First-principles data

At the r2SCAN+rVV10//rev-vdW-DF2 level, the reaction RuCp2* → Ru(cyclo[CCHCHCHCH])(Cp)* + H* on Ru(0001) precovered with 7.5 NH per nm² (1.59 nm² cell) (remark: the same calculation in rev-vdW-DF2 missed its lab check on clean surfaces' barriers) shows an activation barrier from the adsorbed reactant of 0.42 eV. At the RPBE//rev-vdW-DF2 level, the bond scission of adsorbed Al(CH₃)Cl that gives Al(CH₃)* and Cl* on molybdenum (111) shows an activation barrier from the adsorbed reactant of 0.17 eV.